First-principles data

r²SCAN+rVV10 run on monolayer BiOBr on ZrSiSe finished: rigid work of separation = 0.225 J m-2, interface distance d = 3.424 Å, contact work function = 4.906 eV, change in E_vac after adding the 2D layer = -0.028 eV
r²SCAN+rVV10 run on single-layer WS2 supported on Hf(10-10) (remark: the sheet didn't stay whole) finished: rigid work of separation = 5.793 J m-2, interface distance d = 1.461 Å, contact work function = 3.893 eV, change in E_vac after adding the 2D layer = 1.058 eV